| compound | space group | system | functional | remark | result |
|---|---|---|---|---|---|
| Ga₄NPSb₂ | No. 160 | - | revTPSS | - | density of states within about 0.2 eV of the Fermi level 0.139 states/eV per atom |
| InHf3Bi5 | P6/mmm | - | PBEsol | doubtful | density of states within about 0.2 eV of the Fermi level 0.654 states/eV per atom |
| B2 CoAl | Pm-3m | - | WC | - | density of states within about 0.2 eV of the Fermi level 0.495 states/eV per atom; mean Fermi velocity 3.055 10⁵ m/s; energy relative to the P213 structure -173.4 meV/atom |
| AuAl | P21/m | +0.5% uniaxial strain along [001] | mBEEF | - | density of states within about 0.2 eV of the Fermi level 0.226 states/eV per atom |
| Ag₄SbBi | No. 216 | - | r²SCAN+SOC | - | density of states within about 0.2 eV of the Fermi level 0.339 states/eV per atom |
| Ru₄AgIr₂ | No. 44 | - | vdW-DF3-opt2 | - | density of states within about 0.2 eV of the Fermi level 1.005 states/eV per atom |
| IrLaCa₂ | No. 63 | - | HSE06 | - | density of states within about 0.2 eV of the Fermi level 0.457 states/eV per atom |
| Ni₃C (trinickel carbide) | No. 182 | +2.25% (10-10) biaxial strain, out-of-plane dimension fixed | HSE06 | - | density of states within about 0.2 eV of the Fermi level 0.386 states/eV per atom; energy relative to the unstrained cell 13.44 meV/atom; mean in-plane stress, positive in tension 9.629 GPa |
| RuPrNaH₆ | No. 216 | - | r2SCAN | - | density of states within about 0.2 eV of the Fermi level 0.902 states/eV per atom; spin polarisation near the Fermi level 100 %; largest spin moment on one atom 1.883 μB |
| rock-salt tin monocarbide | - | - | WC | - | density of states within about 0.2 eV of the Fermi level 0.438 states/eV per atom; mean Fermi velocity 6.836 10⁵ m/s |
| Sr4CaZn | P4/mmm | -1.2% biaxial strain in the (001) plane | WC | - | density of states within about 0.2 eV of the Fermi level 1.164 states/eV per atom |
| Nb₃CN₂ | No. 71 | strained +3% in shear between [010] and [001] | rVV10 | - | density of states within about 0.2 eV of the Fermi level 0.381 states/eV per atom |
| Fe₂USi₂ | No. 139 | - | optB88-vdW | doubtful: the cell isn't fully relaxed | density of states within about 0.2 eV of the Fermi level 0.937 states/eV per atom; spin polarisation near the Fermi level 24.35 %; largest spin moment on one atom 1.234 μB |
| HfTiScN | No. 164 | - | HSE06 | - | density of states within about 0.2 eV of the Fermi level 0.579 states/eV per atom |
| Pd₄Sr₂As₃ | No. 119 | under biaxial strain of -0.5% in the (001) plane | PBEsol | - | density of states within about 0.2 eV of the Fermi level 0.487 states/eV per atom; energy relative to the unstrained cell 0.544 meV/atom; mean in-plane stress, positive in tension -0.653 GPa |
| FeNi₃ | No. 59 | under biaxial strain of -1% in the (001) plane | GAM | doubtful: the average over energy may be far from the value at the Fermi level itself, and can even change the other way | density of states within about 0.2 eV of the Fermi level 0.839 states/eV per atom |
| Zr₂HfInN₄ | No. 10 | - | HSE06 | - | density of states within about 0.2 eV of the Fermi level 0.252 states/eV per atom |
| GaCu₂Fe | No. 123 | at the lattice parameters of FeNi₂Ga | LDA | - | density of states within about 0.2 eV of the Fermi level 0.383 states/eV per atom; mean Fermi velocity 3.602 10⁵ m/s; spin polarisation near the Fermi level -36.90 %; largest spin moment on one atom 1.550 μB; orbital moment of the most magnetic element 0.031 μB |
| Fe3RhSi4 | R3 | - | LDA | - | density of states within about 0.2 eV of the Fermi level 0.795 states/eV per atom; spin polarisation near the Fermi level 18.37 %; largest spin moment on one atom 0.371 μB |
| PdNi2Si2 | I4/mmm | - | HSE06 | - | density of states within about 0.2 eV of the Fermi level 0.425 states/eV per atom |
| AuSrAs | No. 187 | under biaxial strain of +0.8% in the (0001) plane | LAK | - | density of states within about 0.2 eV of the Fermi level 0.031 states/eV per atom |
| GaHg₂PtGd₄ | No. 47 | - | PBEsol | - | density of states within about 0.2 eV of the Fermi level 0.863 states/eV per atom; spin polarisation near the Fermi level 0.74 %; largest spin moment on one atom 7.019 μB |
| Sn₈AuCu | No. 21 | under biaxial strain of +0.8% in the (010) plane | r2SCAN | doubtful | density of states within about 0.2 eV of the Fermi level 0.431 states/eV per atom |
| Fe₄CrV₅ | No. 123 | - | TM | - | density of states within about 0.2 eV of the Fermi level 0.959 states/eV per atom; largest spin moment on one atom 1.072 μB |
| HfSe | No. 194 | - | LDA | - | density of states within about 0.2 eV of the Fermi level 0.272 states/eV per atom; mean Fermi velocity 5.071 10⁵ m/s |
| ScV2 | P6/mmm | +3% biaxial strain in the (0001) plane | LDA | - | density of states within about 0.2 eV of the Fermi level 1.172 states/eV per atom; mean Fermi velocity 2.513 10⁵ m/s; energy relative to the unstrained cell 20.44 meV/atom; mean in-plane stress, positive in tension 7.035 GPa |
| 1T-ZrTe2 | P-3m1 | -1.6% uniaxial strain along [1-100] | rSCAN | - | density of states within about 0.2 eV of the Fermi level 0.249 states/eV per atom; mean Fermi velocity 4.304 10⁵ m/s |
| NbPt2Se4Te2 | Cm | -1% uniaxial strain along [010] | rev-vdW-DF2 | - | density of states within about 0.2 eV of the Fermi level 0.471 states/eV per atom; energy relative to the unstrained cell 0.597 meV/atom; uniaxial stress, positive in tension -0.862 GPa |
| Sn₂Al₄FeSc₂ | No. 139 | - | PBEsol+SOC | - | density of states within about 0.2 eV of the Fermi level 0.335 states/eV per atom |
| Sn2TaZrO6 | R3m | - | OFR2 | - | density of states within about 0.2 eV of the Fermi level 0.489 states/eV per atom |
| NiCo₅MoTa | No. 123 | - | MGGAC | - | density of states within about 0.2 eV of the Fermi level 0.410 states/eV per atom; spin polarisation near the Fermi level -17.46 %; largest spin moment on one atom 0.805 μB |
| TaZrTiSe₆ | No. 156 | - | BEEF-vdW | - | density of states within about 0.2 eV of the Fermi level 0.410 states/eV per atom |